First-principles data

Compound & Space group & Theory & Bulk modulus [GPa] \\
\hline
Lu$_3$SnNb$_3$WO$_{16}$ & P2 & r2SCAN & 120 \\
TaRh$_6$In$_5$ & P4/mmm & r2SCAN & 179 \\
AgIn5Hf2(BO3)8 & P-1 & r2SCAN & 160 \\
K2Zn2ThSe3S2 & Cmcm & r2SCAN & 25 \\
Ba$_4$O(O$_2$)$_3$ & I4/mmm & r2SCAN & 73 \\
Lu$_2$ZnSe$_4$ & Fd$\bar{3}$m & r2SCAN & 64 \\
Y$_2$NiOs$_3$Si$_4$ & P$\bar{4}$m2 & r2SCAN & 169 \\
NaCa$_3$Hf$_4$N$_8$ & R$\bar{3}$m & r2SCAN & 168 \\
Re$_3$GeAs$_6$ & I4/mmm & r2SCAN+rVV10 & 182 \\
CaY$_2$HfTe$_6$ & C2/m & r2SCAN & 22 \\
NbFeOsAl & F$\bar{4}$3m & r2SCAN & 249 \\
BaCo$_2$Ge$_2$ & I4/mmm & r2SCAN & 58 \\
Sr$_6$O$_5$Cl$_2$ & R$\bar{3}$m & r2SCAN+rVV10 & 50 \\
LiGeO2F & Pm & r2SCAN & 156 \\
TaW$_3$N$_6$ & P6$_3$/mcm & r2SCAN & 275 \\
LaMoB$_4$ & Cmmm & r2SCAN+rVV10 & 194 \\